| compound | symmetry | system | theory | result |
|---|---|---|---|---|
| ScTi2N2 | Immm | - | DFT (r2SCAN) | unit cell dimension a 3.113 Å; unit cell dimension b 4.126 Å; c-axis lattice parameter 9.601 Å; volumetric mass density 4.543 g/cm3; average nearest-neighbor distance ⟨dNN⟩ 2.107 Å |
| CaMg2P2O8 | P-3 | using the SrMg2P2O8 cell parameters | DFT (PBEsol) | theoretical lowest direct band-gap energy E_dir 4.684 eV |